[SOGGA] VPbO₂H (P4/mmm) (remark: not the ground state; doubtful; without LO-TO splitting): highest optical phonon frequency at Γ = 1054 cm^-1
[HISS] L12 CuAu₃, shear strain of +3.6% between the [110] and [001] directions (remark: without LO-TO splitting): highest optical phonon frequency at Γ = 163 cm^-1